Calculated properties

At the hybrid DFT (HSE06) level, Sr on Hf's site in monoclinic HfO2 [P21/c] (net spin 1 μB at charge +1 and 0 μB at charge 0, in a metastable form at charge 0) shows a mass-weighted lattice relaxation ΔQ between the +1 and 0 charge states of 3.04 amu^½ Å and a maximum atomic displacement between charge states +1 and 0 of 0.33 Å.
At the HISS level, P substituting for O (P(O)) in quartz (SiO₂) [P3₂21] (spin-polarized, total moment 0 μB at charge state +5 and 1 μB at charge state +4) (remark: it has rearranged away from the named sites; an unsure charge correction) shows a mass-weighted lattice relaxation ΔQ between the +5 and +4 charge states of 6.00 amu^½ Å and a maximum atomic displacement between charge states +5 and +4 of 0.64 Å.
According to hybrid DFT (HSE06), an O–vacancy defect pair (Oᵢ–V(Si)) in diamond cubic Si [Fd3̄m] (spin-polarized, total moment 1 μB at charge state +1 and 0 μB at charge state 0) has a mass-weighted lattice relaxation ΔQ between the +1 and 0 charge states of 5.68 amu^½ Å and a maximum atomic displacement between charge states +1 and 0 of 0.68 Å.
According to DFT (r2SCAN), Si on Ga's site next to a vacancy of N in wurtzite GaN [P63mc] (net spin 0 μB at charge +2 and 1 μB at charge +1) (remark: the pair isn't bound at some charges) has a mass-weighted lattice relaxation ΔQ between the +2 and +1 charge states of 2.44 amu^½ Å and a maximum atomic displacement between charge states +2 and +1 of 0.14 Å.
According to DD-r²SCAN, a H–C defect pair (Hᵢ–C(Si)) in beta-Si₃N₄ (net spin moment: 1 μB for charge 0, 0 μB for charge -1, metastable defect configuration for charge -1) (remark: one charge is never the lowest (negative U); it has rearranged away from the named sites) has a mass-weighted lattice relaxation ΔQ between the 0 and -1 charge states of 1.48 amu^½ Å and a maximum atomic displacement between charge states 0 and -1 of 0.36 Å.
According to hybrid DFT (HSE06), a Si monovacancy (V(Si)) in zincblende SiC (spin-polarized, total moment 1 μB at charge state +1 and 0 μB at charge state 0) (remark: the same atoms are lower as another defect; may be a broken-symmetry spin state; the spin is unsure) has a mass-weighted lattice relaxation ΔQ between the +1 and 0 charge states of 0.62 amu^½ Å and a maximum atomic displacement between charge states +1 and 0 of 0.10 Å.